Q: What does r²SCAN give for CaBiO3 [C2/c]?
A: The calculated min. direct gap is 1.49 eV and the calculated fundamental gap including spin–orbit effects is 1.22 eV.

Task: estimate the HSE result for Cs2Cu3F12Hf [R-3m].
Answer: calculated min. direct gap 4.72 eV and calculated fundamental gap including spin–orbit effects 4.71 eV